DFT results

At the DFT (r2SCAN) level, NpOSe (space group P4/nmm, No. 129) shows a calculated band-gap energy of 0.00 eV. At the hybrid DFT (HSE06) level, GaCu₂BS₄ (space group I4̄, No. 82) shows a calculated band-gap energy of 3.08 eV.